Calculated properties

PBEsol ΔSCF on r²SCAN+rVV10 geometries run on Si(100)-(2×1), with one F on each dimer atom, C atom (bonded to 3 H and C; one of 3 alike) of intact adsorbed AlEt3, coverage 0.85 per nm² (remark: its lab check passed, but had no case like this; at best metastable, as a reacted form is lower) finished: C 1s binding energy (referenced to the vacuum level of the adsorbate-free surface, calibrated to one measured line) = 289.39 eV
r²SCAN+rVV10 run on β-Si₃N₄(0001) terminated with 6.0 NH₂ and 6.0 NH groups per nm², reaction N-H* + SiH3Me → N-SiH2Me* + H2 (first ligand exchange), 1.50 nm² cell finished: position of the slab's highest filled level on the vacuum scale prior to the reaction step = -4.24 eV, E_LUMO − E_vac of the slab before reaction = -0.54 eV, surface-normal dipole of the simulation cell at the TS minus that of the surface before reaction (positive outwards) = -0.44 e Å
HISS + transition-state theory with r²SCAN prefactors run on H_i in a-In-W-O (In:W = 5:1), 165-atom sample no. 2 (remark: a learned potential made the glass; the activation energy is too high, to judge by measurements on In-Ga-Zn oxides) finished: Arrhenius Ea of defect diffusivity D, charge +1, 100–400 °C = 1.64 eV, base-10 logarithm of the diffusivity prefactor D0 in cm²/s in the +1 charge state, 100–400 °C = -1.2
HSE06 run on O on C's site with added H near the interface of SiO2 on the polar faces of 4H-SiC, 4.2 Å into the 4H-SiC from interface 1, the Si face, (0001), of 4H-SiC against SiO2 (remark: one site in one model; a metastable level; this method missed its lab check) finished: +3/+2 CTL referenced to the 4H-SiC VBM = 1.37 eV
harmonic transition-state theory on rev-vdW-DF2 run on reaction Ru(PhEt)(chd)* → Ru(PhEt)* + chd* on Ru(10-15) precovered with 1.2 PhEt per nm², 1.69 nm² cell, PhEt: ethylbenzene, chd: 1,3-cyclohexadiene (remark: this method missed its lab check on clean surfaces' barriers; close to its periodic image, so may depend on the cell's size; may be too fast, as any rise to the separated fragments isn't counted) finished: decadic logarithm of the reactive sticking coefficient at 300 °C in the absence of blocking by the layer = 0.0
GGA-PBEsol run on diffusion of the pair of substitutional Si and a vacancy on Ta sites along the (10-12) twin boundary in WC-type TaN (remark: not checked against measurements; not relaxed in its magnetic state) finished: lowest activation energy for migration along the boundary minus that in the bulk = -0.37 eV, migration barrier in the easiest direction minus the bulk's, plus the segregation energy = -1.22 eV
r²SCAN+rVV10 run on a 3-atom Fe cluster on Ta(110), lowest flat-lying form finished: shortest intracluster Fe–Fe distance = 2.50 Å, distance to the nearest surface Ta atom = 2.42 Å, Σq_Bader over the cluster atoms = -0.86 e, net spin magnetisation of the cluster by Hirshfeld partitioning = 8.4 μB, metal–support adhesion energy of the whole cluster, with the free cluster held in its adsorbed shape (positive if bound) = 9.84 eV
rev-vdW-DF2//r²SCAN+rVV10 run on 3C-SiC(001)-2×1 with the rest of the surface covered by H, reaction SiH2(g) + CH3* → CH2(SiH3)* (insertion in a surface bond) at a surface Si atom, a neighbouring Si bears H, 1.52 nm² cell (remark: not checked against measurements; a structure isn't fully relaxed) finished: E_ads of the unreacted molecule (negative = bound) = -0.35 eV, reaction energy from separated reactants to product = -2.50 eV
RPBE run on a single Ag adatom on V(110) (remark: the same calculation in r2SCAN+rVV10 missed its lab check on metal adatoms; the slab's magnetism may be an artefact) finished: atomic adsorption energy with respect to the isolated atom (negative means binding) = -2.504 eV
rev-vdW-DF2 on r²SCAN+rVV10 geometries run on amorphous As₂Se₃ network, one NH3 molecule, at one cell's bottleneck, centred 2.09 Å from the nearest atom of the undisturbed glass, closest contact N to As 2.48 Å (remark: not checked against measurements; a learned potential made the glass; a lower path may be missing) finished: bottleneck energy of the easiest permeation path through the glass, relative to the permeant in vacuum = 0.05 eV
RPBE run on W diffusion along the Σ5 (210)[001] symmetric tilt grain boundary in bcc Mo (remark: the same calculation in r2SCAN missed its lab check) finished: substitutional tungsten energy relative to the most stable tungsten state there = 0.00 eV, ΔE_int for W (interstitial or interstitialcy, relative to the most stable W state there) = 1.99 eV
r²SCAN run on a-In–Ga–Zn–O with cation ratio In:Ga:Zn = 2:3:1, In atom (with a share of the trapped electrons; neighbours O at 2.09, 2.13, 2.15 and 2.62 Å; nearest metal In at 2.88 Å; 3.48 Å from the defect) at interstitial H (charge -1; as a hydroxyl; nearest metals Ga at 2.5 Å, In at 2.6 Å, In at 2.7 Å, In at 3.0 Å and In at 3.2 Å) (remark: not checked against measurements; a learned potential made the glass; it may ionize in a larger cell; metals trap two of the electrons, and in HSE06 such forms are almost never as stable as charge +1; without the cell's charged background, about 0.2 eV higher per unit of positive charge; with the core hole its sign may differ) finished: In 1s BE shift (initial state only) vs. mean In BE of the defect-free film = 0.18 eV, initial-state contribution to the In 1s binding energy shift, referenced to the same atom with no defect present = -0.09 eV
RPBE run on Ru segregated at the Σ5 (210)[001] symmetric tilt grain boundary in bcc W, one solute atom per 0.90 nm² (remark: only its sign in r2SCAN was checked against measurements) finished: Rice-Wang ΔW_sep per solute, most favorable free-surface site on either side of the fracture (< 0 embrittling) = -0.38 eV
LAK on r²SCAN geometries run on amorphous Ga2O3, Ga atom (bonded to 4 O at 1.78 to 1.96 Å), defect-free, quenched sample 6 (remark: such values missed their lab check; a learned potential made the glass) finished: NQCC C_Q for Ga-71 = 33.7 MHz
HSE06 ΔSCF on r²SCAN geometries run on ZrSiO4 [I41/amd], F on O's site next to a vacancy of Zr, charge -3, atom: F with 1 Si at 1.62 Å and 1 Zr at 2.42 Å, part of the defect (remark: such values missed their lab check, which had only other elements) finished: F 1s binding energy minus that of fluorine substituting for oxygen in charge state +1 = -2.11 eV
rev-vdW-DF2 run on Al(CH₃)-covered Al-terminated NiAl(100), 1.0 nm² cell finished: work function for an areal density of 6.0 adsorbates per nm² = 4.55 eV, mean net charge per adsorbate from Bader analysis, coverage 6.0 per nm² = 0.09 e, work function for an areal density of 7.0 adsorbates per nm² = 4.49 eV, mean net charge per adsorbate from Bader analysis, coverage 7.0 per nm² = 0.07 e, work function for an areal density of 8.0 adsorbates per nm² = 4.41 eV, mean net charge per adsorbate from Bader analysis, coverage 8.0 per nm² = 0.04 e
r²SCAN run on N diffusion along the coincidence interface of Rh(111) with Ta-terminated WC-type TaN(0001), matched at 16:13 surface cells, rotated by 13.9°, TaN strained by 1.5% and 1.5% (remark: this method missed its lab check; an idealized interface) finished: energy of the segregated solute minus that at its most stable site in bulk Rh = -2.34 eV
r²SCAN run on MgZnO2 [Pmc21], W on Mg's site, an ordered alloy (remark: the spin is unsure) finished: on-site magnetic moment of W in the +1 charge state, integrated over the PAW sphere = 2.03 μB
ωB97M-V//ωB97X-D3(BJ) run on reactant complex (RC) for the ligand-exchange reaction CuI + AlH(CH₃)₂ → CuH + Al(CH₃)₂I in the gas phase, singlet (remark: not checked against measurements) finished: ΔH(298 K) relative to separated reactants = -126.7 kJ mol⁻¹
TASK run on N on O's site near the interface of amorphous Al2O3 on amorphous InGaZn4O7, 2.3 Å into the amorphous Al2O3 from interface 1, at a site bonded to 4 Al (remark: one site in one model; the glass itself may hold the carrier; includes a wider rearrangement of the stack; not converged with the cell's size; the same calculation in HSE06 missed its lab check) finished: thermodynamic charge-state transition energy (+4/0) measured from the valence band top of amorphous InGaZn₄O₇ = 0.81 eV
r²SCAN+rVV10 run on a-InGaZnO₄ with 6.9 surface OH sites per nm², band of the symmetric C-H stretch of CH2 bonded to C and Zn (one mode per cell) at the reacting site after the step O-H* + ZnEt2 → O-ZnEt* + C2H6, 1.2 nm² cell (remark: such values missed their lab check in r2SCAN+rVV10; one small patch, and a learned potential made the glass; noisy force constants; the product may have lower forms) finished: harmonic frequency = 3020 cm^-1, 0→1 transition wavenumber (Morse oscillator estimate) = 2888 cm^-1, harmonic wavenumber after deuteration (H → D) = 2194 cm^-1
r²SCAN-D4//ωB97X-D3(BJ) run on the gas-phase ligand exchange NiCp(NO) + AlCl3 → NiCl(NO) + AlCpCl2 (remark: not checked against measurements; spin-contaminated) finished: ΔH of reaction at 298 K = 113.3 kJ mol⁻¹
PBEsol ΔSCF on r²SCAN geometries run on indium phosphide (InP), oxygen on the phosphorus site paired with a phosphorus-on-indium antisite defect (O_P–P_In), charge +3, atom: O with 1 P at 1.52 Å, part of the defect (remark: such values missed their lab check; one k-point can split like atoms by about 0.3 eV) finished: O 1s binding energy minus that of oxygen substituting for phosphorus in charge state +1 = 0.59 eV
LAK on r²SCAN geometries run on amorphous Ga-Zn mixed oxide with a molar Ga-to-Zn ratio of 1:5, Zn atom (neighbours O at 1.95, 1.97, 1.99 and 2.02 Å; nearest metal Zn at 2.90 Å; 2.44 Å from the defect) at interstitial H (charge +1; as a hydroxyl; nearest metals Zn at 2.4 Å, Zn at 2.6 Å, Zn at 3.1 Å, Ga at 3.1 Å and Zn at 3.1 Å) (remark: such values missed their lab check; a learned potential made the glass) finished: QCC C_Q for Zn-67 = 18.1 MHz, ηQ = 0.65
harmonic transition-state theory on r²SCAN+rVV10//rev-vdW-DF2 run on the reaction Si3H8* → SiH3SiH2* + SiH3* on Si-terminated IrSi(011) (axes b < a < c) precovered with 4.4 PF3 per nm², 1.57 nm² cell (remark: the same calculation in rev-vdW-DF2 missed its lab check on clean surfaces' barriers; the surface itself rearranges; a bond is so stretched that an adsorbate may be little more than its pieces; an adsorbed state may be short-lived; further bonds break past the saddle) finished: common logarithm of the rate constant of the back reaction in s⁻¹ per site, at 300 °C and unit coverages = -10.9
r²SCAN+rVV10 run on single Ge atom adsorbed on Rh(100) (remark: the program warned about an electronic state) finished: closest Rh separation at the energetically most favourable adsorption site = 2.43 Å, vertical distance above the outermost atom of the clean surface, at the minimum-energy site = 1.52 Å, Bader partial charge at the energetically preferred site = 0.35 e, absolute value of the Hirshfeld-projected spin moment on the adatom, most stable site = 0.00 μB
rev-vdW-DF2 run on bare tetragonal SrTiO3(001), TiO2-ended, ordered monolayer of the sulfonic acid C8H18O3S (R-SO3H → RSO3* + H*, R = octyl, H* on a surface anion), 2.2 molecules per nm², 2 per cell (remark: not checked against measurements) finished: average reaction energy per adsorbate (uncoated surface and gas as reference, negative = favourable) = -3.22 eV, grafting energy per unit area from the vapour onto the ungrafted surface (negative = favourable) = -7.1 eV/nm²
DD-PBE0 on HSE06 geometries run on MgO [Fm-3m], Tc on Mg's site, charge +3, spin 1, about D4h symmetry, nucleus: Tc with 6 O at 1.93 to 2.01 Å, part of the defect and with the most spin (remark: not checked against measurements) finished: quadrupole coupling constant CQ of ⁹⁹Tc = 36.2 MHz
r²SCAN+rVV10 run on PtSSe (Se-Pt-S from the bottom) on ZrS₂ bilayer as its top layer slides from the AbC AbC into the AbC BcA stacking, sites lettered from the bottom, anions in capitals, strained to a common lattice (remark: not checked against measurements) finished: cell parameter a = 3.640 Å, ε_biax(ZrS₂ layer) = -1.01 %, biaxial strain imposed on the PtSSe (Se-Pt-S from the bottom) layer = 0.92 %, magnitude of the vacuum-level difference across a freestanding PtSSe layer on this lattice = 0.736 V, change in the electrostatic potential discontinuity, top-side minus bottom-side vacuum = 25.9 mV, switchable 2D polarization (half the absolute change in out-of-plane dipole moment per unit area) = 0.115 pC/m
r²SCAN run on cubic yttrium oxide [Ia3̄, No. 206], copper on the yttrium site (Cu_Y), on the Y site with 6 O neighbours at a mean 2.28 Å, net spin 1 μB at charge -1 and 0 μB at charge -2 (remark: it has rearranged away from the named sites; such barriers missed their lab check, and real ones can be far lower) finished: classical activation energy for electron capture at charge -1, from the CC diagram = 0.08 eV, activation barrier for capture of an electron at charge -1, Marcus model = 0.05 eV
PBEsol on rescaled r²SCAN geometries run on titanium disilicide (TiSi₂) [Cmcm, No. 63], freestanding [001]-oriented nanowire, 0.45 nm in diameter,, 4 atoms per repeat, as TiSi3 (remark: this method missed its lab check on elements' work functions; partly reconstructed from the ideal cut) finished: electron work function = 4.20 eV
DD-PBE0 on HSE06 geometries run on Si2N2O [Cmc21], Cr on Si's site, charge -2, spin 2, about C1 symmetry, nucleus: Si with 1 O at 1.58 Å and 3 N at 1.74 to 1.75 Å, 2.98 Å from the atom with the most spin (remark: the isotropic part lacks core polarization) finished: isotropic part of the ²⁹Si hyperfine tensor = -3.93 MHz, axial component b of the ²⁹Si hyperfine tensor (A∥ = a + 2b) = -0.54 MHz